Compound	System	Method	Remark	Typical distance from N to the nearest N [Å]	Typical distance from N to the nearest Si [Å]	Typical distance from N to the nearest Ru [Å]	Typical distance from Si to the nearest Si [Å]	Typical distance from Si to the nearest Ru [Å]	Typical distance from Ru to the nearest Ru [Å]
amorphous Ru72Si18N10	melt-quenched	PBEsol	a learned potential made the glass	2.83	3.03	1.95	3.07	2.35	2.57